Calculated properties

rhombohedral CsSrCaO₆I [R3]
functional: r²SCAN
D_calc: 4.687 g/cm³
lattice constant a: 5.936 Å
c-axis length: 16.84 Å
average distance between Sr and its 6 nearest neighbours: 2.557 Å
average distance between Ca and its 6 nearest neighbours: 2.419 Å

cubic MgBeHg₆S₈ [F-43m]
functional: HSE06
D_calc: 6.500 g/cm³
average nearest-neighbor distance: 2.391 Å
lattice constant a: 11.51 Å
average distance between Be and its 4 nearest neighbours: 2.201 Å
average distance between Mg and its 4 nearest neighbours: 2.409 Å

K2SrPbGe2O7 [P3]
functional: r²SCAN
D_calc: 4.459 g/cm³
average nearest-neighbor distance: 1.977 Å
lattice constant a: 5.792 Å
c-axis length: 8.078 Å
average distance between Pb and its 3 nearest neighbours: 2.221 Å
average distance between Sr and its 3 nearest neighbours: 2.323 Å

Pt5In2Ga [Pbam]
functional: r²SCAN
D_calc: 16.28 g/cm³
average nearest-neighbor distance: 2.665 Å
lattice constant a: 5.610 Å
cell length b: 11.15 Å
c-axis length: 4.157 Å
average distance between Ga and its 12 nearest neighbours: 2.829 Å

orthorhombic SrZrSb₂O₈ [Cmmm]
functional: HSE06
D_calc: 5.758 g/cm³
average nearest-neighbor distance: 2.021 Å
lattice constant a: 6.806 Å
cell length b: 7.205 Å
c-axis length: 6.473 Å
average distance between Sb and its 4 nearest neighbours: 1.984 Å

cubic Sc₄Hf₄CoIr₃Cu₄ [P-43m]
functional: PBEsol
D_calc: 11.35 g/cm³
average nearest-neighbor distance: 2.752 Å
lattice constant a: 6.391 Å
average distance between Ir and its 8 nearest neighbours: 2.777 Å
average distance between Co and its 8 nearest neighbours: 2.737 Å

rhombohedral BaPbZr₂O₆ [R3]
functional: r²SCAN
D_calc: 6.367 g/cm³
average nearest-neighbor distance: 2.160 Å
lattice constant a: 5.708 Å
c-axis length: 17.27 Å
average distance between Pb and its 3 nearest neighbours: 2.372 Å
average distance between Ba and its 3 nearest neighbours: 2.586 Å

Ti4VAl [Amm2]
functional: r²SCAN
D_calc: 4.611 g/cm³
average nearest-neighbor distance: 2.775 Å
lattice constant a: 3.884 Å
cell length b: 3.962 Å
c-axis length: 12.61 Å
average distance between V and its 8 nearest neighbours: 2.802 Å